Simulation summary

compound  space group  case  functional  remark  result  experiment
TiRuAl5  P4/mmm  -2% biaxial strain in the (001) plane  PET-OMAD-S (machine-learned potential)  -  energy relative to the unstrained structure 7.488 meV per atom; avg. in-plane stress (+ = tension) -3.915 GPa  -
FePt$_6$Ag  P4/mmm, no. 123  -  SevenNet-l3i5 (machine-learned potential)  without LO-TO splitting  maximum zone-center phonon frequency (no LO-TO splitting) 202 1/cm  -
Tl2Se  P-3m1  on the lattice of In2Se  LDA (VWN)  doubtful  ⟨v$_F$⟩ 7.448 10⁵ m/s  -
LaGaN$_2$  P3$_1$21, no. 152  -  r²SCAN  -  cell volume per atom 15 Å^3/atom  -
beta-NiZn  Pm-3m, no. 221  -  PBEsol+DMFT  -  largest screened d-shell local moment in the paramagnetic phase 0.069 μB; maximum short-time (τ = 0) d-shell moment 0.900 μB; quasiparticle mass enhancement 1.295  -
AgCu$_8$  C2/m, no. 12  -  EAM (force field)  without LO-TO splitting  maximum zone-center phonon frequency (no LO-TO splitting) 235 1/cm  -
BaCdAg$_2$Te$_2$F$_2$  P4mm, no. 99  -  DFT-LDA  -  E$_f$ -1.5 eV atom⁻¹  -
Cu$_2$CdGeTe$_4$  C2, no. 5  -  PBEsol0  doubtful  calculated band gap E$_g$ 1.0 eV  -
GaBSbAs  Pmm2, no. 25  -  PET-MAD-S 1.6 (machine-learned potential)  -  E$_f$ 0.1 eV atom⁻¹  -
Sr2ZnNSb  P21/m  -  N12-SX  -  calculated band gap E$_g$ 0.9 eV  -
Pb$_2$SnCdTe$_4$  R3m, no. 160  R3m chemical order, 20% hetero-pairs  GGA-PBEsol  -  cell volume per atom 31 Å^3/atom  -
Ba$_2$BiTaO$_6$  Pmm2, no. 25  uniaxial strain ∥ [010]: -3%, transverse dimensions constant  GGA-PBEsol  -  mean nearest-neighbour (NN) spacing 2.122 Å; d$_{min}$(Bi–first shell) 2.204 Å; maximum distance from Bi to its first-shell neighbors 2.359 Å  -
MnAg3Se4  I-42m  no spin  r²SCAN  -  calculated band gap E$_g$ 0.0 eV  -
ZnSnGePAs  P1, no. 1  -  HSE03+SOC  -  calculated band gap E$_g$ 0.3 eV  -
Na$_3$VSe$_4$  Imm2, no. 44  in the Ag$_3$VSe$_4$ lattice  BEEF-vdW  doubtful: the gap is so narrow that the bands may be crossed or inverted  calculated lowest direct band-gap energy E$_{dir}$ 0.090 eV  -
Ta2CrFe  P42/mmc  -  MACE-MPA-0 (machine-learned potential)  -  cell volume per atom 15 Å^3/atom  -
LaYMnRh$_2$  Pmmn, no. 59  -  SevenNet-l3i5 (machine-learned potential)  -  cell volume per atom 21 Å^3/atom  -
iridium (Ir)  -  (110)-plane biaxial strain: +3%, cell clamped out of plane  DFT-LDA  -  calculated band gap E$_g$ 0.0 eV  unstrained Ir (fcc, Fm-3m): band gap = 0 eV (a metal, no gap)
PtNi$_5$  P-62m, no. 189  -  EAM (force field)  -  second-order elastic constant C$_{44}$ 60.20 GPa; Voigt-Reuss-Hill Poisson ratio ν$_{VRH}$ 0.335; longitudinal sound velocity v$_l$ (polycrystalline) 4.880 km s⁻¹; shear sound speed (polycrystalline) 2.431 km s⁻¹; θ$_D$ from elastic constants 363.0 K  -
PtSi4  Ccce  at 7.5 GPa  r²SCAN  -  near-Fermi-level density of states (DOS, window half-width ≈ 0.2 eV) 0.092 states/eV per atom  -
RhNi$_7$  Fm-3m, no. 225  under biaxial strain of -2.4% in the (001) plane  r²SCAN  -  cell volume per atom 11 Å^3/atom  -
Sc$_5$Ge$_3$  P6$_3$/mcm, no. 193  (0001)-plane biaxial strain: +3%, cell clamped out of plane  r²SCAN  -  mean nearest-neighbour (NN) spacing 2.823 Å; d$_{min}$(Ge–first shell) 2.789 Å; maximum distance from Ge to its first-shell neighbors 3.455 Å  -
Mo$_2$NbSnS$_8$  Amm2, no. 38  uniaxial [001] strain of -1.6%  r²SCAN+D3(BJ)  -  maximum distance from Sn to its first-shell neighbors 2.588 Å; average strain perpendicular to the loading direction 0.452 %  -
ScAl$_3$N$_4$  R3m, no. 160  under biaxial strain of -0.75% in the (11-20) plane  AK13  doubtful  hole effective mass (harmonic mean over directions) 1.252 m0  -